Calculated properties

amorphous In-Ga-Zn oxide (In:Ga:Zn = 2:2:1), O atom (bonded to 2 In and 1 Ga at 1.84 to 2.15 Å), defect-free, quenched sample 4 | r2SCAN with semicore states (remark: such values missed their lab check; a learned potential made the glass) | electric quadrupole coupling constant C_Q of the O-17 nucleus: 4.82 MHz
CH₂CH* dissociation to CH₂C* + H* on the NiSi(111) surface exposing both Ni and Si | r2SCAN+rVV10//rev-vdW-DF2 (remark: the same calculation in rev-vdW-DF2 missed its lab check) | intrinsic activation energy of the surface step, from the adsorbed reactant: 2.12 eV
HCP Ru (0001)/BCC Mo (110) heterostructure, mean of 3 small samples, listed from the bottom up, matched at 15:14 surface cells, strained by up to 1.4%, each crystal's close-packed rows turned from the last one's by 11°, with about 25% of the atoms exchanged at random between the two interfacial planes | r2SCAN + Landauer transport (remark: this method missed its lab check on sharp joins of pure metals; the mixing is imposed, and needn't be stable) | Sharvin-corrected specific resistance: 0.805 fΩ m²
O-site N dopant in amorphous InGaZnO (In/Ga/Zn = 2/1/1), O site originally coordinated by Ga (1.84 Å), Zn (1.86 Å) and In (2.14 Å) | HSE06 (relaxed in HSE06) (remark: a learned potential made the glass; not checked against measurements, and a related check on crystals missed; one site in one model; includes a lasting rearrangement of the glass) | effective two-electron correlation energy (U_eff): -0.76 eV